At the PET-MAD-S 1.6 (machine-learned potential) level, the (001) face of YAgSi (Pnma, #62) (11.9 Å thick) shows a surface formation energy of 1.59 J/m^2.

At the HSE06 hybrid DFT level, the (010) face of Cu3SbTe4 (Pmn21, #31) (14.6 Å thick) (remark: doubtful: it includes the strain energy of another functional's geometry) shows a surface formation energy of 0.32 J/m^2.

At the GGA-PBEsol level, the (110) face of Mg2TaN3 (C2/c, #15) (9.9 Å thick) shows a surface formation energy of 1.55 J/m^2.

At the GGA-PBEsol level, the (001) face of BaPd8P2 (C2/m, #12) (7.5 Å thick) shows a surface formation energy of 1.40 J/m^2.

According to r2SCAN+D3(BJ)-ATM, the (100) face of SrScPd2Al (I-4m2, #119) (6.4 Å thick) has a surface formation energy of 1.24 J/m^2.

According to GGA-PBEsol, the (10-10) face of Mg3Y3AgZn2 (P-62m, #189) (19.4 Å thick) has a surface formation energy of 1.33 J/m^2.

At the rev-vdW-DF2 level, the (001) face of rock-salt thorium monocarbide (10.6 Å thick) (remark: doubtful: it includes the strain energy of another functional's geometry) shows a surface formation energy of 1.12 J/m^2.

According to optPBE-vdW, the (10-10) face of Hf3Au2CuAl3 (P-62m, #189) (11.6 Å thick) (remark: doubtful: it includes the strain energy of another functional's geometry) has a surface formation energy of 1.85 J/m^2.